Calculated properties

1. PoS2 in C2/m: HSE06 theoretical bandgap energy 1.59 eV
2. Sc2W3Ge4 in P21/c: r²SCAN theoretical bandgap energy 0.00 eV
3. cubic Mg$_2$GeO$_4$ in Fd$\bar{3}$m: GW (G0W0@r²SCAN) theoretical bandgap energy 6.56 eV; vs expt.: Mg2GeO4 (spinel, Fd-3m): optical gap = 5.1 eV (film, spectroscopic ellipsometry)
4. monoclinic MoCs$_2$Cl$_4$F$_2$ in C2/m: HSE06 theoretical bandgap energy 2.02 eV
5. rhombohedral nickel palladium sulfide (Ni$_3$Pd$_3$S$_8$) in R$\bar{3}$m: r²SCAN theoretical bandgap energy 0.00 eV
6. tetragonal AuCs$_2$HI$_6$ in I4/mmm: HSE06 theoretical bandgap energy 1.51 eV
7. hexagonal CaHgSn intermetallic in P6$_3$/mmc: HSE06 theoretical bandgap energy 0.00 eV
8. tetragonal LiBSe$_2$ in I$\bar{4}$2d: HSE06 theoretical bandgap energy 2.83 eV
9. SrBe2(PO4)2 in P21/c: HSE06 theoretical bandgap energy 7.73 eV
10. triclinic Gd$_2$Ge$_2$O$_7$ in P1: HSE06 theoretical bandgap energy 5.52 eV
11. Mg3HgPo4 in P-43m: HSE06 theoretical bandgap energy 0.89 eV
12. hexagonal calcium hafnium platinum arsenide (CaHfPt$_2$As$_2$) in P6$_3$/mmc: HSE06 theoretical bandgap energy 0.00 eV
13. triclinic barium tantalum sulfide (Ba$_{11}$Ta$_6$S$_{26}$) in P1: HSE06 theoretical bandgap energy 1.40 eV
14. C24H20AlCl4P in I-4: HSE06 theoretical bandgap energy 4.89 eV
15. orthorhombic bismuth indium oxide (BiInO$_3$) in Pna2$_1$: GW (G0W0@r²SCAN) theoretical bandgap energy 4.42 eV
16. CoPaNpS4 in P-1: HSE06 theoretical bandgap energy 0.92 eV